First-principles data

| crystal | space group | case | method | remark | highest Γ-point phonon frequency [1/cm] |
|---|---|---|---|---|---|
| CaCu2As2 | P-3m1, No. 164 | lattice parameters set to CaMn2As2 values | DFT (r2SCAN) | without LO-TO splitting | 175 |